Crystal & Case & Method & Remark & Activation barrier relative to the adsorbed reactants [eV] & Relative TS energy (separated reactants = 0) [eV] \\
\hline
α-cristobalite SiO2(101) surface with 4.9 Si-CH3 groups per nm² & etch step (*O)3Si(CH3) + HF(g) → (*O)2SiF(CH3) + *OH (HF breaking the Si-O back bond), 1.63 nm² cell & HSE06-D3(BJ)//r2SCAN+rVV10 with a CCSD(T) cluster correction & r2SCAN+rVV10 missed its lab check on barriers; a higher saddle may lie on the way; the saddle covers only a later part of the step & 1.37 & 1.00 \\